With r2SCAN, we obtain for Ag3NbS4 (P-43m) a magnetic moment of 0.00 μB per atom.